Relaxed structures from a DFT study of Mn substituting for Ti at the coincidence interface of C54 TiSi2(001) with Ta-terminated WC-type TaN(0001)

They can include metastable forms and reference structures, such as a clean host or a free molecule. Learned potentials proposed many of the starting structures, and made any amorphous part.

A slab (MnN57Si84Ta76Ti41, net moment 5 μB), relaxed in r2SCAN with the first 59 atoms held:
259
Lattice="11.873 4.1324 0 2.3153 12.3972 0 0 0 34.83" pbc="T T F"
N 11.844 4.145 13.745
N 8.96 4.377 13.738
N 6.085 4.59 13.733
N 10.556 6.762 13.746
N 7.686 6.989 13.722
N 4.837 7.207 13.717
N 1.982 7.398 13.747
N 12.201 9.172 13.735
N 6.466 9.595 13.705
N 3.54 9.807 13.711
N 9.671 14.342 13.713
N 4.454 2.196 13.775
N 1.575 2.393 13.783
N 3.201 4.788 13.755
N 9.325 9.377 13.777
N 10.945 11.767 13.788
N 8.063 11.978 13.762
N 5.159 12.203 13.761
N 12.563 14.166 13.763
Ta 7.452 3.585 15.12
Ta 4.952 8.907 15.101
Ta 4.6 3.892 15.247
Ta 1.677 4.059 15.21
Ta 11.893 5.793 15.221
Ta 8.993 6.063 15.205
Ta 6.201 6.26 15.228
Ta 3.402 6.442 15.21
Ta 10.73 8.451 15.205
Ta 7.803 8.623 15.22
Ta 2.095 9.028 15.248
Ta 12.369 10.837 15.216
Ta 6.556 11.261 15.179
Ta 3.634 11.432 15.209
Ta 11.091 13.462 15.218
Ta 8.157 13.649 15.183
Ta 2.965 1.464 15.34
Ta 9.436 11.041 15.331
Ta 12.641 15.888 15.252
Si 10.111 5.504 17.448
Si 2.297 7.098 17.423
Si 11.968 9.564 17.449
Si 7.32 9.838 17.435
Si 5.025 10.939 17.399
Si 9.688 13.972 17.405
Si 5.088 2.686 17.46
Si 5.08 5.472 17.479
Si 7.348 7.04 17.46
Si 12.4 7.008 17.458
Ti 7.539 4.386 17.619
Ti 4.884 8.118 17.614
Si 2.646 9.87 17.597
Si 12.076 15.005 17.581
Ti 2.792 4.176 17.679
Ti 9.619 8.371 17.657
Ti 11.904 12.332 17.666
Ti 2.766 12.532 17.655
Ti 7.364 12.45 17.655
Si 2.771 1.491 17.88
Si 9.625 11.016 17.877
Ta 2.973 1.469 6.51
Ta 7.47 3.642 6.503
Ta 4.588 3.86 6.506
Ta 1.707 4.078 6.509
Ta 11.966 5.819 6.509
Ta 9.086 6.036 6.503
Ta 6.204 6.253 6.5
Ta 3.323 6.47 6.504
Ta 10.701 8.429 6.508
Ta 7.821 8.647 6.503
Ta 4.939 8.864 6.5
Ta 2.058 9.081 6.504
Ta 12.316 10.82 6.508
Ta 9.436 11.039 6.509
Ta 6.555 11.258 6.505
Ta 3.674 11.475 6.505
Ta 11.05 13.43 6.507
Ta 8.169 13.648 6.508
Ta 12.666 15.823 6.505
N 4.471 2.192 7.983
N 1.591 2.411 7.985
N 11.849 4.152 7.981
N 8.969 4.368 7.977
N 6.086 4.585 7.976
N 3.206 4.802 7.981
N 10.585 6.762 7.981
N 7.704 6.979 7.975
N 4.822 7.195 7.973
N 1.941 7.413 7.979
N 12.2 9.153 7.983
N 9.32 9.373 7.98
N 6.439 9.59 7.975
N 3.556 9.807 7.976
N 10.934 11.763 7.983
N 8.055 11.981 7.981
N 5.172 12.2 7.981
N 12.549 14.155 7.979
N 9.668 14.371 7.98
Ta 2.971 1.469 9.411
Ta 7.468 3.642 9.397
Ta 4.586 3.859 9.404
Ta 1.707 4.077 9.408
Ta 11.964 5.819 9.407
Ta 9.084 6.036 9.399
Ta 6.204 6.253 9.394
Ta 3.322 6.469 9.399
Ta 10.7 8.429 9.405
Ta 7.821 8.647 9.398
Ta 4.939 8.864 9.391
Ta 2.058 9.08 9.4
Ta 12.316 10.82 9.406
Ta 9.436 11.039 9.409
Ta 6.554 11.258 9.401
Ta 3.672 11.475 9.401
Ta 11.05 13.429 9.404
Ta 8.168 13.647 9.404
Ta 12.665 15.823 9.402
N 4.823 7.195 10.845
N 6.442 9.592 10.846
N 3.554 9.808 10.849
N 4.466 2.191 10.867
N 1.59 2.409 10.869
N 11.846 4.152 10.86
N 8.968 4.368 10.852
N 6.084 4.584 10.852
N 3.205 4.799 10.859
N 10.582 6.762 10.859
N 7.703 6.98 10.851
N 1.944 7.412 10.858
N 12.2 9.154 10.862
N 9.322 9.376 10.861
N 10.935 11.761 10.864
N 8.057 11.98 10.861
N 5.171 12.204 10.863
N 12.551 14.155 10.859
N 9.668 14.368 10.854
Ta 2.965 1.468 12.334
Ta 7.467 3.639 12.29
Ta 4.583 3.855 12.313
Ta 1.704 4.075 12.317
Ta 11.957 5.819 12.316
Ta 9.082 6.037 12.303
Ta 6.2 6.252 12.294
Ta 3.327 6.465 12.303
Ta 10.699 8.433 12.312
Ta 7.825 8.654 12.299
Ta 4.942 8.866 12.28
Ta 2.059 9.081 12.307
Ta 12.321 10.821 12.314
Ta 9.443 11.039 12.332
Ta 6.557 11.261 12.303
Ta 3.67 11.477 12.304
Ta 11.054 13.424 12.311
Ta 8.168 13.643 12.307
Ta 12.662 15.821 12.311
Ti 3.79 6.249 19.606
Ti 8.612 6.255 19.619
Si 8.684 3.51 19.712
Si 6.185 4.841 19.683
Si 10.967 4.836 19.723
Si 1.405 4.873 19.69
Si 10.996 7.623 19.678
Si 6.228 7.659 19.689
Si 3.729 8.995 19.701
Ti 6.156 10.381 19.699
Si 13.295 11.81 19.72
Ti 8.563 14.514 19.713
Ti 1.456 2.14 19.804
Si 3.913 3.467 19.772
Si 8.494 9.03 19.775
Ti 10.949 10.359 19.8
Si 3.856 11.781 19.797
Si 8.536 11.795 19.835
Si 6.187 13.1 19.835
Si 10.863 13.124 19.812
Ti 13.299 14.522 19.778
Si 3.797 4.881 21.81
Si 8.558 4.874 21.835
Ti 6.209 6.243 21.823
Si 3.838 7.622 21.8
Si 8.611 7.625 21.835
Si 6.132 8.973 21.847
Si 1.447 0.72 21.911
Ti 3.862 2.121 21.916
Si 1.498 3.545 21.891
Si 6.283 3.523 21.856
Ti 10.978 6.247 21.863
Ti 1.419 6.259 21.852
Si 10.899 8.957 21.892
Ti 3.785 10.364 21.881
Ti 8.537 10.379 21.921
Si 6.202 11.745 21.92
Si 10.941 11.779 21.908
Si 8.511 13.149 21.925
Si 13.254 13.13 21.882
Ti 10.921 14.541 21.899
Si 13.325 15.911 21.901
Ti 5.005 4.17 23.949
Si 2.668 5.561 23.932
Si 4.975 6.936 23.916
Si 0.3 1.436 24.049
Si 2.595 2.781 23.988
Si 7.363 2.811 24.019
Ti 9.769 4.182 24.008
Si 7.421 5.568 23.997
Si 9.729 6.918 23.971
Ti 2.639 8.327 23.954
Ti 7.386 8.32 23.981
Ti 12.133 8.311 24.018
Si 5.038 9.721 23.968
Si 9.797 9.71 23.998
Si 2.568 11.062 24.034
Si 12.097 11.068 24.03
Ti 4.98 12.451 24.036
Ti 9.738 12.459 24.036
Si 12.143 13.825 24.022
Si 7.34 11.068 24.071
Si 7.388 13.84 24.06
Si 5.059 5.593 26.016
Si 2.584 6.914 26.025
Ti 2.626 4.192 26.08
Si 9.749 5.586 26.128
Si 7.318 6.947 26.132
Ti 5.011 8.308 26.06
Ti 9.759 8.31 26.102
Si 2.684 9.657 26.14
Si 5.01 11.03 26.143
Si 12.108 15.189 26.143
Si 2.639 1.471 26.155
Si 4.95 2.849 26.151
Ti 7.382 4.188 26.209
Si 12.08 6.945 26.184
Si 7.44 9.675 26.17
Si 12.191 9.69 26.162
Si 9.765 11.04 26.152
Ti 2.597 12.436 26.24
Ti 12.133 12.456 26.22
Si 9.72 13.855 26.158
Ti 7.361 12.459 26.259
Mn 3.825 6.255 27.828
Ti 6.149 2.218 28.245
Ti 13.356 14.42 28.237
Ti 1.45 2.24 28.292
Si 8.803 3.413 28.287
Si 1.677 5.003 28.342
Si 5.931 5.006 28.254
Si 10.778 5.048 28.273
Ti 8.443 6.237 28.253
Si 1.72 7.508 28.262
Si 5.972 7.51 28.321
Si 10.829 7.682 28.348
Si 3.841 8.744 28.335
Si 8.673 8.953 28.333
Ti 6.203 10.263 28.279
Ti 11.066 10.393 28.278
Si 3.982 11.612 28.273
Si 8.746 11.607 28.291
Si 5.935 13.208 28.285
Si 10.713 13.245 28.298
Si 3.814 3.777 28.351

A slab (MnN57Si84Ta76Ti41, net moment 5 μB), relaxed in r2SCAN with the first 59 atoms held:
259
Lattice="11.873 4.1324 0 2.3153 12.3972 0 0 0 34.83" pbc="T T F"
N 11.844 4.145 13.745
N 8.96 4.377 13.738
N 6.085 4.59 13.733
N 10.556 6.762 13.746
N 7.686 6.989 13.722
N 4.837 7.207 13.717
N 1.982 7.398 13.747
N 12.201 9.172 13.735
N 6.466 9.595 13.705
N 3.54 9.807 13.711
N 9.671 14.342 13.713
N 4.454 2.196 13.775
N 1.575 2.393 13.783
N 3.201 4.788 13.755
N 9.325 9.377 13.777
N 10.945 11.767 13.788
N 8.063 11.978 13.762
N 5.159 12.203 13.761
N 12.563 14.166 13.763
Ta 7.452 3.585 15.12
Ta 4.952 8.907 15.101
Ta 4.6 3.892 15.247
Ta 1.677 4.059 15.21
Ta 11.893 5.793 15.221
Ta 8.993 6.063 15.205
Ta 6.201 6.26 15.228
Ta 3.402 6.442 15.21
Ta 10.73 8.451 15.205
Ta 7.803 8.623 15.22
Ta 2.095 9.028 15.248
Ta 12.369 10.837 15.216
Ta 6.556 11.261 15.179
Ta 3.634 11.432 15.209
Ta 11.091 13.462 15.218
Ta 8.157 13.649 15.183
Ta 2.965 1.464 15.34
Ta 9.436 11.041 15.331
Ta 12.641 15.888 15.252
Si 10.111 5.504 17.448
Si 2.297 7.098 17.423
Si 11.968 9.564 17.449
Si 7.32 9.838 17.435
Si 5.025 10.939 17.399
Si 9.688 13.972 17.405
Si 5.088 2.686 17.46
Si 5.08 5.472 17.479
Si 7.348 7.04 17.46
Si 12.4 7.008 17.458
Ti 7.539 4.386 17.619
Ti 4.884 8.118 17.614
Si 2.646 9.87 17.597
Si 12.076 15.005 17.581
Ti 2.792 4.176 17.679
Ti 9.619 8.371 17.657
Ti 11.904 12.332 17.666
Ti 2.766 12.532 17.655
Ti 7.364 12.45 17.655
Si 2.771 1.491 17.88
Si 9.625 11.016 17.877
Ta 2.973 1.469 6.51
Ta 7.47 3.642 6.503
Ta 4.588 3.86 6.506
Ta 1.707 4.078 6.509
Ta 11.966 5.819 6.509
Ta 9.086 6.036 6.503
Ta 6.204 6.253 6.5
Ta 3.323 6.47 6.504
Ta 10.701 8.429 6.508
Ta 7.821 8.647 6.503
Ta 4.939 8.864 6.5
Ta 2.058 9.081 6.504
Ta 12.316 10.82 6.508
Ta 9.436 11.039 6.509
Ta 6.555 11.258 6.505
Ta 3.674 11.475 6.505
Ta 11.05 13.43 6.507
Ta 8.169 13.648 6.508
Ta 12.666 15.823 6.505
N 4.471 2.192 7.983
N 1.591 2.411 7.985
N 11.849 4.152 7.981
N 8.969 4.368 7.977
N 6.086 4.585 7.976
N 3.206 4.802 7.981
N 10.585 6.762 7.981
N 7.704 6.979 7.975
N 4.822 7.195 7.973
N 1.942 7.413 7.979
N 12.2 9.153 7.983
N 9.32 9.373 7.98
N 6.439 9.59 7.975
N 3.556 9.807 7.976
N 10.934 11.763 7.983
N 8.055 11.981 7.981
N 5.172 12.2 7.981
N 12.549 14.155 7.979
N 9.668 14.371 7.98
Ta 2.971 1.469 9.411
Ta 7.468 3.642 9.397
Ta 4.586 3.859 9.404
Ta 1.707 4.077 9.408
Ta 11.964 5.819 9.407
Ta 9.084 6.036 9.399
Ta 6.204 6.253 9.394
Ta 3.322 6.469 9.399
Ta 10.7 8.429 9.405
Ta 7.821 8.647 9.397
Ta 4.939 8.864 9.391
Ta 2.058 9.08 9.4
Ta 12.316 10.82 9.406
Ta 9.436 11.039 9.409
Ta 6.554 11.258 9.401
Ta 3.672 11.475 9.401
Ta 11.05 13.429 9.404
Ta 8.168 13.647 9.404
Ta 12.665 15.823 9.402
N 4.823 7.195 10.845
N 6.442 9.592 10.846
N 3.554 9.808 10.849
N 4.466 2.191 10.867
N 1.59 2.409 10.869
N 11.846 4.152 10.86
N 8.968 4.368 10.852
N 6.084 4.584 10.852
N 3.205 4.799 10.859
N 10.582 6.762 10.859
N 7.703 6.98 10.851
N 1.944 7.412 10.858
N 12.2 9.154 10.862
N 9.322 9.376 10.861
N 10.935 11.761 10.864
N 8.057 11.98 10.861
N 5.171 12.204 10.863
N 12.551 14.155 10.859
N 9.668 14.368 10.854
Ta 2.965 1.468 12.334
Ta 7.467 3.639 12.29
Ta 4.583 3.855 12.313
Ta 1.704 4.075 12.317
Ta 11.957 5.819 12.316
Ta 9.082 6.037 12.303
Ta 6.201 6.252 12.294
Ta 3.327 6.465 12.303
Ta 10.699 8.433 12.312
Ta 7.825 8.654 12.299
Ta 4.942 8.866 12.28
Ta 2.059 9.081 12.307
Ta 12.321 10.821 12.314
Ta 9.443 11.039 12.332
Ta 6.557 11.261 12.303
Ta 3.67 11.477 12.304
Ta 11.054 13.424 12.311
Ta 8.168 13.643 12.307
Ta 12.662 15.821 12.311
Ti 3.795 6.25 19.623
Ti 8.615 6.256 19.603
Si 8.678 3.502 19.699
Si 6.186 4.844 19.682
Si 10.968 4.829 19.715
Si 1.409 4.877 19.697
Si 10.998 7.626 19.672
Si 6.23 7.663 19.689
Si 3.722 8.988 19.713
Ti 6.153 10.383 19.699
Si 13.296 11.803 19.727
Ti 8.56 14.516 19.713
Ti 1.455 2.14 19.804
Si 3.91 3.474 19.782
Si 8.491 9.037 19.765
Ti 10.948 10.359 19.8
Si 3.852 11.775 19.801
Si 8.534 11.796 19.834
Si 6.186 13.101 19.836
Si 10.859 13.117 19.809
Ti 13.296 14.511 19.778
Si 3.787 4.881 21.84
Si 8.56 4.878 21.797
Ti 10.981 6.245 21.845
Ti 6.186 6.253 21.822
Si 3.84 7.627 21.839
Si 8.602 7.625 21.806
Si 6.115 8.977 21.85
Si 1.456 0.719 21.906
Ti 3.862 2.12 21.922
Si 1.502 3.544 21.895
Si 6.266 3.528 21.853
Ti 1.422 6.257 21.87
Si 10.903 8.956 21.888
Ti 3.793 10.36 21.896
Ti 8.537 10.377 21.915
Si 6.202 11.744 21.92
Si 10.951 11.777 21.913
Si 8.511 13.148 21.925
Si 13.263 13.12 21.9
Ti 10.929 14.537 21.884
Si 13.335 15.902 21.882
Si 7.424 5.565 23.916
Si 9.729 6.938 23.928
Ti 7.392 8.331 23.947
Si 0.301 1.434 24.027
Si 2.602 2.79 24
Si 7.358 2.779 23.97
Ti 5.013 4.181 23.984
Ti 9.759 4.173 23.954
Si 2.668 5.582 23.974
Si 4.977 6.934 23.997
Ti 2.63 8.319 24.008
Ti 12.139 8.322 24.018
Si 5.034 9.69 24.017
Si 9.804 9.718 23.987
Si 2.57 11.074 24.021
Ti 4.977 12.44 24.033
Ti 9.734 12.448 24.039
Si 12.145 13.836 24.034
Si 7.327 11.057 24.059
Si 12.099 11.066 24.052
Si 7.375 13.829 24.071
Si 9.816 5.588 26.024
Si 7.339 6.909 26.016
Ti 2.641 4.189 26.104
Ti 7.387 4.193 26.062
Si 5.081 5.556 26.133
Si 2.65 6.915 26.128
Ti 9.772 8.307 26.077
Si 2.603 9.711 26.143
Si 7.447 9.651 26.149
Si 9.709 13.869 26.147
Si 12.026 15.24 26.141
Si 2.633 1.459 26.152
Si 4.96 2.826 26.174
Si 12.08 6.943 26.162
Ti 5.017 8.315 26.208
Si 12.192 9.687 26.183
Si 4.993 11.045 26.155
Si 9.762 11.029 26.154
Ti 2.58 12.443 26.219
Ti 12.117 12.462 26.241
Ti 7.353 12.437 26.259
Mn 8.574 6.247 27.828
Ti 6.245 10.281 28.244
Ti 13.227 14.609 28.236
Ti 1.333 2.11 28.278
Ti 6.201 2.235 28.281
Si 3.729 3.552 28.336
Si 8.561 3.762 28.336
Si 1.571 4.823 28.346
Si 6.423 4.993 28.321
Si 10.682 4.996 28.262
Ti 3.955 6.268 28.254
Si 1.622 7.461 28.271
Si 6.469 7.498 28.256
Si 10.722 7.5 28.341
Si 8.587 8.73 28.348
Si 3.596 9.095 28.287
Ti 10.954 10.262 28.291
Si 4.001 11.659 28.296
Si 8.762 11.654 28.283
Si 10.717 13.247 28.277
Si 5.972 13.298 28.292
